Within HSE06, Na2OsCl6 (space group R-3) is found to have a theoretical electronic band gap of 1.59 eV.
Within HSE06, CaTeO₃ (calcium tellurite) (space group P2₁, No. 4) is found to have a theoretical electronic band gap of 4.42 eV.
Cr₂MoO₆ (space group P4₂/mnm, No. 136) was studied in HSE06, where its theoretical electronic band gap equals 2.10 eV.
K₂CuP₂O₇ (space group P4̄2₁m, No. 113) was studied in HSE06, where its theoretical electronic band gap equals 3.95 eV.
elpasolite-type Cs₂AgInF₆ was studied in HSE06, where its theoretical electronic band gap equals 4.14 eV.
C20H15Br2NO (space group P-1) was studied in HSE06, where its theoretical electronic band gap equals 3.16 eV.
Within HSE06, CuAlP₂S₆ (space group R3, No. 146) is found to have a theoretical electronic band gap of 3.23 eV.
Sr₂ScAsO₆ (space group Fm3̄m, No. 225) was studied in HSE06, where its theoretical electronic band gap equals 5.25 eV.
Within HSE06, LiCdPdF₆ (space group P4₂nm, No. 102) is found to have a theoretical electronic band gap of 2.40 eV.
Pb₃Bi₂Se₂S₄ (space group R3̄m, No. 166) was studied in HSE06, where its theoretical electronic band gap equals 0.87 eV.
Within HSE06, NaNpPo₂ (space group R3̄m, No. 166) is found to have a theoretical electronic band gap of 0.94 eV.
CsDy₂Ag₃Te₅ (space group Cmcm, No. 63) was studied in HSE06 (remark: 4f levels left out), where its theoretical electronic band gap equals 1.63 eV.
Within HSE06, YSc₃C₂Te₂ (space group P3m1, No. 156) is found to have a theoretical electronic band gap of 0.00 eV.
Within HSE06, AgSe₂ (space group Pa3̄, No. 205) is found to have a theoretical electronic band gap of 0.00 eV.
C12H36Cl2P4W (space group I-42m) was studied in HSE06, where its theoretical electronic band gap equals 2.39 eV.
C24H12F8I2N6O2 (space group P-1) was studied in HSE06, where its theoretical electronic band gap equals 2.73 eV.